BiMg<sub>2</sub>InO<sub>6</sub> (space group R3, rhombohedral) was studied in DFT-r2SCAN, where its hole effective mass in the ab plane equals 3.7 m0 and its m<sub>h</sub>* along c equals 3.6 m0.
Within DFT-r2SCAN, KEuPdO3 (space group C2/m) is found to have an effective mass of electrons along the crystallographic b axis of 8.4 m0 and an effective electron mass at 2° to the a direction of 14 m0.
Sr<sub>3</sub>O<sub>2</sub>(PO<sub>4</sub>) (space group Cmc2<sub>1</sub>, orthorhombic) was studied in DFT-r2SCAN, where its average volume per atom equals 16.1 A^3/atom.
Within DFT-r2SCAN, Sc<sub>3</sub>CBi (space group Cmmm, orthorhombic) is found to have an average volume per atom of 19.5 A^3/atom.
Within DFT-r2SCAN, KAsO2 (space group Pbcm) is found to have an As quadrupolar coupling magnitude of 239 MHz and a highest As NQR frequency of 121 MHz.
Within r2SCAN+rVV10, C13H8AgF3N4O3S2 (space group P-1) is found to have a 11 component of the elastic stiffness tensor in Voigt notation of 86.4 GPa, a 12 component of the elastic stiffness tensor in Voigt notation of 28.0 GPa, a 13 component of the elastic stiffness tensor in Voigt notation of 32.3 GPa, a 22 component of the elastic stiffness tensor in Voigt notation of 21.4 GPa, a 23 component of the elastic stiffness tensor in Voigt notation of 16.0 GPa and a 33 component of the elastic stiffness tensor in Voigt notation of 37.8 GPa.
Within r2SCAN+rVV10, NaAtBr<sub>2</sub> (space group R-3m, rhombohedral) is found to have an electron effective mass in the ab plane of 1.2 m0 and an electron effective mass m<sub>e</sub>* along the c direction of 0.19 m0.
RbYGeS3 (space group P21/m) was studied in r2SCAN+rVV10 shifted to the HSE06 gap, where its static refractive index n(0) equals 2.43, its ion-clamped dielectric constant equals 5.93, its n(589 nm) equals 2.71, its birefringence Δn at long wavelengths equals 0.432, its birefringence (λ = 589 nm) equals 0.847 and its direct absorption edge (α = 1 μm⁻¹) equals 1.88 eV.
Within r2SCAN+rVV10 shifted to the HSE06 gap, CaSiCl (space group R-3m, rhombohedral) is found to have a n<sub>o</sub>(589 nm) of 3.30 and a c-axis refractive index at 589 nm of 2.71.
Within r2SCAN+U+rVV10, CuZn2Cl6 (space group C2/c) is found to have a Curie point of 1.7 K, a mean-field transition temperature T<sub>MF</sub> of 2.8 K, a Weiss temperature θ<sub>W</sub> of 2.8 K and an energy span of the magnon dispersion of 2.5 meV.
Within DFT-r2SCAN, Ba<sub>2</sub>Nb<sub>2</sub>TeO<sub>10</sub> (space group Pbca, orthorhombic) is found to have a n(Ba 5p) per atom summed over filled states of 5.9, a normalized first moment of the occupied Ba 5p projected density of states about the VBM of -9.97 eV, a n(Nb 4d) per atom summed over filled states of 2.6, a normalized first moment of the occupied Nb 4d projected density of states about the VBM of -2.99 eV, a n(Te 5s) per atom summed over filled states of 0.7 and a normalized first moment of the occupied Te 5s projected density of states about the VBM of -8.72 eV.
Within DFT-r2SCAN, SrZnOTe (space group Cmc2<sub>1</sub>, orthorhombic) is found to have a Zn quadrupolar coupling magnitude of 23.7 MHz, a highest Zn NQR frequency of 7.08 MHz, an oxygen electric field gradient (V<sub>zz</sub>) of 8.12 ×10²¹ V/m², an oxygen electric field gradient (EFG) asymmetry parameter of 0.40, an O quadrupolar coupling magnitude of 5.03 MHz and a highest O NQR frequency of 1.46 MHz.
Within DFT-r2SCAN, Gd<sub>3</sub>Ru<sub>2</sub>Ge<sub>3</sub> (space group Cmcm, orthorhombic) is found to have an average volume per atom of 20.5 A^3/atom.
LiSrYS<sub>3</sub> (space group C2/m, monoclinic) was studied in DFT-r2SCAN, where its valence-band separation E<sub>v1</sub> − E<sub>v2</sub> equals 0.05 eV.
BaCa<sub>2</sub>In<sub>6</sub>O<sub>12</sub> (space group P-6, hexagonal) was studied in DFT-r2SCAN, where its average atomic basin volume of barium from Bader analysis equals 21.9 Å3, its average atomic basin volume of calcium from Bader analysis equals 11.5 Å3, its average atomic basin volume of indium from Bader analysis equals 11.7 Å3 and its average atomic basin volume of oxygen from Bader analysis equals 13.4 Å3.
Within DFT-r2SCAN, YBiO<sub>3</sub> (space group R-3, rhombohedral) is found to have an average net Bader charge per Y atom of 2.22 e, an average net Bader charge per Bi atom of 1.88 e and an average net Bader charge per O atom of -1.37 e.
Within DFT-r2SCAN, Cs<sub>2</sub>Li<sub>2</sub>TiO<sub>4</sub> (space group P-1, triclinic) is found to have a hole effective mass at 9° from the a* axis of 4.0 m0, a hole mass 11° off the c-axis of 5.5 m0 and a m<sub>h</sub>* (3° from b) of 36 m0.
Within r2SCAN+rVV10 shifted to the HSE06 gap, KAlSiS<sub>4</sub> (space group I-4, tetragonal) is found to have a static refractive index n(0) of 2.01, an ion-clamped dielectric constant of 4.05, a n(589 nm) of 2.07, a birefringence Δn at long wavelengths of 0.105, a birefringence (λ = 589 nm) of 0.114 and an Abbe number of 24.
Within DFT-HSE06, Zn<sub>2</sub>CrN<sub>3</sub> (space group Cmc2<sub>1</sub>, orthorhombic) is found to have a calculated smallest direct gap of 1.23 eV.
Within r2SCAN+rVV10, C<sub>38</sub>H<sub>28</sub>N<sub>2</sub>O<sub>8</sub> (space group P-1, triclinic) is found to have an average net Bader charge per C atom of 0.21 e, an average net Bader charge per H atom of 0.16 e, an average net Bader charge per O atom of -1.24 e and an average net Bader charge per N atom of -1.33 e.
CsYbS<sub>2</sub> (space group P6<sub>3</sub>/mmc, hexagonal) was studied in r2SCAN+rVV10, where its S quadrupolar coupling magnitude equals 3.01 MHz and its highest S NQR frequency equals 1.51 MHz.
Li4FeSnO6 (space group C2) was studied in r2SCAN+U shifted to the HSE06 gap, where its static refractive index n(0) equals 2.18, its ion-clamped dielectric constant equals 4.75, its n(589 nm) equals 2.12, its birefringence Δn at long wavelengths equals 0.221, its birefringence (λ = 589 nm) equals 0.746 and its direct absorption edge (α = 1 μm⁻¹) equals 1.74 eV.
ScGaAl2O6 (space group C2/c) was studied in DFT-r2SCAN, where its electron effective mass along a direction 17° from [001] equals 0.43 m0, its effective mass of electrons along the crystallographic b axis equals 0.51 m0 and its m<sub>e</sub>* at 17° from the (100) plane normal equals 0.53 m0.
SrRh<sub>2</sub>Ga (space group R-3m, rhombohedral) was studied in DFT-r2SCAN, where its width of the hyperbolic region equals 0.00 eV and its average interband contribution to Im(ε) in the 800–2500 nm range equals 43.